{"compound": "non-crystalline SiO2 with 4.1 surface OH groups per square nanometer", "system": "reaction O-H* + Ru(EtCp)2 → O-Ru(EtCp)* + EtCpH (Ru(EtCp)2 = bis(ethylcyclopentadienyl)ruthenium) at a full inhibitor layer of trimethoxy(propyl)silane (bound by Si(nPr)(OMe)3 + H* → SiC5H13O2* + CH4O; 2.8 per nm²), less one molecule per cell,, slab cell with a surface area of 1.45 nm²", "method": "r²SCAN+rVV10", "remark": "one patch of a glass that a learned potential made; the slab has a lower form", "reacting H-C distance at the transition state [Å]": 1.34, "reacting Ru-O distance at the transition state [Å]": 2.16, "reacting O-H distance at the transition state [Å]": 1.25, "reacting Ru-C distance at the transition state (shortest of 5) [Å]": 2.21, "reacting Ru-C distance at the transition state (longest of 5) [Å]": 3.01}
{"compound": "polar orthorhombic hafnium oxide", "space_group": "Pca2_1, orthorhombic", "system": "Ru diffusing interstitially, path: the lowest for long-range travel along one line, charge +2", "method": "DFT-HSE06", "remark": "a rival form or path lies close; a doubtful electronic state; not checked against measurements", "migration volume (positive if pressure raises the barrier) [Å³]": 3.1, "slope of the migration barrier with tensile biaxial strain in the (001) plane [meV/%]": -12, "slope of the migration barrier with tensile strain under uniaxial stress along [100] [meV/%]": 40}
{"compound": "the gas-phase dissociation MoCl(CO)4⁺ → Mo(CO)4 + Cl⁺", "method": "ωB97M-V//ωB97X-D3(BJ)", "remark": "not checked against measurements; a ground state's spin is unsure", "dissociation energy at 0 K [eV]": 8.31}
{"compound": "InGaZnO4 in the amorphous state", "system": "Ga atom (bonded to 5 O; to 4 O without the defect; 3.93 Å from the defect) at interstitial H (charge -1; as a hydroxyl; nearest metals Zn at 2.4 Å, In at 2.6 Å, In at 2.6 Å, Zn at 2.8 Å and In at 3.2 Å)", "method": "DFT-r2SCAN", "remark": "not checked against measurements; a learned potential made the glass; it may ionize in a larger cell; metals trap two of the electrons, and in HSE06 such forms are almost never as stable as charge +1; includes a lasting rearrangement of the glass; without the cell's charged background, about 0.2 eV higher per unit of positive charge; with the core hole its sign may differ", "initial-state Ga 1s binding-energy shift (relative to its element's mean in the defect-free film) [eV]": 0.04, "initial-state Ga 1s binding-energy shift (relative to the same atom without the defect) [eV]": -0.11}
{"compound": "Sn substituted for Al at the (211) twin boundary of θ-phase CuAl2", "system": "on an Al site at a distance of 3.3 Å from the grain boundary plane, 1 solute atom per 0.74 nm² of boundary", "method": "DFT-r2SCAN", "remark": "not checked against measurements", "segregation energy from a substitutional site in bulk CuAl2 (negative if bound) [eV]": -0.01}
{"compound": "gas-phase reaction Ti(CF3)(OMe)3 → Ti(OMe)3 + CF3", "method": "CCSD(T)//PBE0-D3(BJ)", "bond dissociation enthalpy at 298 K [kJ/mol]": 262.1}
{"compound": "the reaction SiI3N(C(CH3)(NCH3))(CH3)* → Me-amd* + SiI3* on Si-terminated CoSi2(111)", "system": "Me-amd: N,N'-dimethylacetamidinate", "method": "RPBE//rev-vdW-DF2", "remark": "a lower, chelated state may have been missed; only an estimate, as no saddle converged; the reactant is unbound in this method, so this means little", "activation barrier from the adsorbed reactant [eV]": 1.12}
{"compound": "the reaction star-C4* → CCC* + C* on Ru(0001)", "system": "star-C4: three bare carbon atoms around a fourth", "method": "harmonic transition-state theory on RPBE//rev-vdW-DF2", "log10 of the forward rate constant in s⁻¹ (200 °C)": 6.0, "log10 of the forward rate constant in s⁻¹ (300 °C)": 7.3, "log10 of the forward rate constant in s⁻¹ (400 °C)": 8.2, "log10 of the backward rate constant in s⁻¹ (300 °C, per site at unit coverages)": 1.1}